formula, symmetry, system, method, remark, result
wurtzite AlN, -, "K_Al, N↑ − N↓ equivalent to 1 μB at q = -1 and 0 μB at q = -2", r²SCAN, such energies were too low in their lab check, vertical emission energy if radiative (electron capture at charge -1) 2.41 eV; vertical photoionization energy (electron release from charge -2) 3.71 eV; vertical emission energy if radiative (hole capture at charge -2) 1.20 eV; vertical photoionization energy (hole release from charge -1) 2.50 eV
hexagonal La2O3, P-3m1, "N on O's site, net spin 1 μB at charge +2 and 0 μB at charge +1", DD-r²SCAN, one charge is never the lowest (negative U); such values missed their lab check, vertical emission energy if radiative (electron capture at charge +2) 2.20 eV; vertical photoionization energy (electron release from charge +1) 4.80 eV
hexagonal GaN, -, "Ca_Ga–Mn_Ga pair, N↑ − N↓ equivalent to 4 μB at q = -1 and 5 μB at q = -2", HISS, the pair isn't bound at some charges; such values missed their lab check, vertical emission energy if radiative (electron capture at charge -1) 0.67 eV; vertical photoionization energy (electron release from charge -2) 2.28 eV; vertical emission energy if radiative (hole capture at charge -2) 1.78 eV; vertical photoionization energy (hole release from charge -1) 3.39 eV
ordered Hf0.5Zr0.5O2, "Pc, monoclinic", "Al_Hf, N↑ − N↓ equivalent to 1 μB at q = 0 and 0 μB at q = -1", HISS, the same atoms are lower as another defect; the host also self-traps holes; such values missed their lab check, vertical emission energy if radiative (hole capture at charge -1) 0.05 eV; vertical photoionization energy (hole release from charge 0) 3.25 eV
monoclinic Ga2O3, -, "Zr_Ga–V_Ga pair, Ga sites with 4 O ligands, mean bond length 1.84 Å, and 4 O ligands, mean bond length 1.84 Å, net spin moment 2 μB when the charge is 0 and 1 μB when it is -1", DD-r²SCAN, it has rearranged away from the named sites; one charge is never the lowest (negative U); the host also self-traps holes; such values missed their lab check, vertical emission energy if radiative (hole capture at charge -1) 1.36 eV; vertical photoionization energy (hole release from charge 0) 4.14 eV
β-Si3N4, -, "Ti_Si–V_N pair, N sublattice position coordinated by 3 Si atoms, mean separation 1.74 Å, total spin magnetization 0 μB (charge state -1), 1 μB (charge state -2), metastable state of the -1 defect", HISS, such values missed their lab check, vertical emission energy if radiative (electron capture at charge -1) 1.88 eV; vertical photoionization energy (electron release from charge -2) 3.14 eV; vertical emission energy if radiative (hole capture at charge -2) 3.48 eV; vertical photoionization energy (hole release from charge -1) 4.75 eV
sapphire (Al2O3), -, "Mo_Al, N↑ − N↓ equivalent to 0 μB at q = +3 and 1 μB at q = +2", HISS, such values missed their lab check, vertical emission energy if radiative (electron capture at charge +3) 6.42 eV; vertical photoionization energy (electron release from charge +2) 9.05 eV; vertical emission energy if radiative (hole capture at charge +2) 0.40 eV; vertical photoionization energy (hole release from charge +3) 3.02 eV
tungstenite (WS2), "P6_3/mmc, hexagonal", "C_S, N↑ − N↓ equivalent to 0 μB at q = 0 and 1 μB at q = -1", HISS, such values missed their lab check, vertical emission energy if radiative (electron capture at charge 0) 1.07 eV; vertical photoionization energy (electron release from charge -1) 1.32 eV; vertical emission energy if radiative (hole capture at charge -1) 0.33 eV; vertical photoionization energy (hole release from charge 0) 0.58 eV
rutile SnO2, "P4_2/mnm, tetragonal", "Pd_Sn, N↑ − N↓ equivalent to 1 μB at q = +1 and 0 μB at q = 0", HSE, such energies were too low in their lab check, vertical emission energy if radiative (electron capture at charge +1) 1.64 eV; vertical photoionization energy (hole release from charge +1) 1.22 eV
wurtzite ZnO, -, "Pt_Zn, N↑ − N↓ equivalent to 2 μB at q = +2 and 1 μB at q = +1", DD-r²SCAN, the spin is unsure; such values missed their lab check, vertical emission energy if radiative (electron capture at charge +2) 1.20 eV; vertical photoionization energy (electron release from charge +1) 3.11 eV; vertical emission energy if radiative (hole capture at charge +1) 0.24 eV; vertical photoionization energy (hole release from charge +2) 2.15 eV
diamond cubic Si, Fd-3m, "Au on Si's site next to N on Si's site, net spin 2 μB at charge 0 and 1 μB at charge -1", HSE, the spin is unsure; such energies were too low in their lab check, vertical emission energy if radiative (electron capture at charge 0) 0.26 eV; vertical photoionization energy (electron release from charge -1) 0.57 eV; vertical emission energy if radiative (hole capture at charge -1) 0.57 eV; vertical photoionization energy (hole release from charge 0) 0.88 eV
rutile (TiO2), -, "Ni_Ti, N↑ − N↓ equivalent to 0 μB at q = 0 and 1 μB at q = -1", HSE, the same atoms are lower as another defect; the spin is unsure; a lower electronic state was found; depends on the cell's size; such energies were too low in their lab check, vertical emission energy if radiative (electron capture at charge 0) 1.90 eV